When the intermediate in the aqueous oxidation of the Ge-Ge bond of GeH(GeH3)(OH)-GeH3 (a cluster model of germanium) by peracetic acid with HF (3 further explicit waters, etchant at 1 mol/L, its parts already together, multistep oxidation; at this point: adduct) is calculated with ωB97M-V/SMD//B3LYP-D4, the Ge-Ge Wiberg bond order (bond to the leaving group) is 0.97, the intrinsic atomic orbital charge on the central Ge is 0.51 e and the intrinsic atomic orbital charge on the leaving Ge is 0.28 e.